Calculated properties

ZrTi3Fe4 [P4/mmm], neutral Zr-on-Ti antisite (site 2 of 3), 32-atom cell, from the pure elements by MACE-MPA-0 (machine-learned potential) -> E$_{form}$ 0.41 eV
tetragonal OsO$_{2}$Cl$_{2}$ [I4/mmm] by r2SCAN+D3(BJ)-ATM -> total magnetic moment per atom 0.16 μB/atom